Simulation summary

[DFT-r2SCAN] LaMoO4F in C2/m, #12: effective mass of holes at an angle of 5° to [101] = 12 m_e, effective mass of holes at an angle of 14° to [10−1] = 22 m_e
[DFT-r2SCAN] ordered Sr0.5Ca0.5SnO3 in Pmn21, #31: mh* along c = 2.4 m_e, hole effective mass along the a axis = 3.3 m_e, hole effective mass along [010] = 3.7 m_e